Fe3Ir (P63/mmc)
functional: the RPA on two polymorphs (on r²SCAN's orbitals)
ΔE_RPA (this structure minus the other): 86 meV atom⁻¹

wolframite-type ScNbO4 (P2/c)
functional: the RPA on two polymorphs (on r²SCAN's orbitals)
ΔE_RPA (this structure minus the other): -34 meV atom⁻¹